monoclinic TaSe4 in C2/m by r2SCAN+rVV10 => ρ 6.55 g/cc, signed distance to the hull of all other phases (positive above) 226 meV/atom, cohesive energy (E_coh) 4.21 eV per atom, total DOS at the Fermi energy 0.11 per eV per atom
hexagonal KLuPo2 in P63/mmc by r2SCAN+rVV10 => magnetic moment 0.0 μ_B/atom